Computed values

monoclinic Sr$_2$GaSiP (P2$_1$/m, no. 11), at 300 K by r2SCAN+rVV10 -> frequency below which heat is carried in 100 nm grains (50%) 66 cm-1, frequency below which heat is carried in 100 nm grains (90%) 123 cm-1
CsMnGa2(PO4)3·2H2O (C2/c), at 300 K by r2SCAN+U -> frequency below which heat is carried in 100 nm grains (50%) 59 cm-1, frequency below which heat is carried in 100 nm grains (90%) 226 cm-1
Bi2FePd3O8 (P-1), at 600 K by r2SCAN+U -> frequency below which heat is carried in 100 nm grains (50%) 62 cm-1, frequency below which heat is carried in 100 nm grains (90%) 255 cm-1
rhombohedral Mn$_2$InTaO$_6$ (R3, no. 146), at 600 K by r2SCAN+U -> frequency below which heat is carried in 100 nm grains (50%) 64 cm-1, frequency below which heat is carried in 100 nm grains (90%) 193 cm-1